Computed values

Ti₂S₃Se (P3m1) | optB88-vdW | average volume per atom 20.5 Å³ per atom
CdSnZn₂O₄ (Imm2), pressurized to 2.5 GPa | PBE+D3(BJ) | computed bandgap energy 0.00 eV